Computed values

Within r2SCAN with HSE06's shift, amorphous Sn11.8Zn11.4Si9.1Ga5.7O61.9 (remark: a learned potential made the glass) is found to have a refractive index (633 nm) of 1.860. amorphous SiC:H (57 at.% Si, 36 at.% C and 7 at.% H, mass density 2.591 g cm⁻³) was studied in r2SCAN with HSE06's shift (remark: a learned potential made the glass; this method failed a lab check: refractive index), where its refractive index (633 nm) equals 3.026. amorphous SiN0.235 (mass density 2.563 g cm⁻³) was studied in r2SCAN with HSE06's shift (remark: a learned potential made the glass; this method failed a lab check: refractive index), where its refractive index (633 nm) equals 3.918. amorphous Zn50In32Ga18 oxide was studied in r2SCAN with HSE06's shift (remark: a learned potential made the glass), where its refractive index (633 nm) equals 2.073. amorphous In26.9Ga7.5Zn7O58.6 was studied in r2SCAN with HSE06's shift (remark: a learned potential made the glass), where its refractive index (633 nm) equals 2.101. Within r2SCAN with HSE06's shift, amorphous In26Al6.3Ga4.3Sn2.8O60.6 (remark: a learned potential made the glass) is found to have a refractive index (633 nm) of 2.026. amorphous Sn16.2Ga12Zn6.8Ge2.6O62.4 was studied in r2SCAN with HSE06's shift (remark: a learned potential made the glass), where its refractive index (633 nm) equals 2.006. Within r2SCAN with HSE06's shift, amorphous In24.4Si8Mg7.6O60.1 (remark: a learned potential made the glass) is found to have a refractive index (633 nm) of 1.906.